LDA run on PdS [P63/mmc, no. 194], biaxially strained by +2% in the (0001) plane finished: lowest optical phonon at the zone centre (negative if imaginary) = 79.92 cm⁻¹
r2SCAN run on La5Se4S [I4/mmm, no. 139] finished: volume = 28 Å³/atom